First-principles data

1. GaBAsSb (space group Pmm2, No. 25), neutral Ga-on-Sb antisite, periodic cell with 32 atoms: r2SCAN+SOC density of states within about 0.4 eV of the Fermi level 0.081 states/eV per atom
2. PNO (space group Cc, No. 9), substitutional F impurity at the O site, site fraction 1/12: HSEsol (remark: doubtful) theoretical widest gap near the Fermi level 2.718 eV
3. Ga₄Pt₄MgCaBa₂ (space group C2/m, No. 12): DFT (r2SCAN) (remark: doubtful: it includes the strain energy of another functional's geometry) formation energy -0.87 eV per atom
4. cadmium hafnium tin oxide Cd₂HfSnO₆ (space group R3, No. 146), substitutional In impurity at the Sn site, site fraction 1/4: DFT (PBEsol) (remark: doubtful: the moment doesn't fit the electron count, so bands are partly filled on this k-mesh) net spin moment of the cell 0.805 μB, largest spin moment on one atom 0.053 μB
5. rubidium silver gold hydride Rb₂AgAuH₆ (space group I4/mmm, No. 139), (100) facet, 11.7 Å thick film: DFT-LDA ionization potential 4.87 eV
6. BaSrPdAg intermetallic (space group F-43m, No. 216): DFT (r2SCAN) formation energy -0.37 eV per atom
7. yttrium iridium rhodium boride Y₂Ir₄RhB₄ (space group Fmmm, No. 69), neutral vacancy on the Y sublattice, periodic cell with 33 atoms: hybrid DFT (HSE06) density of states within about 0.4 eV of the Fermi level 0.114 states/eV per atom
8. Ti₂Mo intermetallic (space group I4/mmm, No. 139), (001) facet, 9.4 Å thick film: DFT-LDA (remark: doubtful: it includes the strain energy of another functional's geometry) surface energy 1.68 J/m²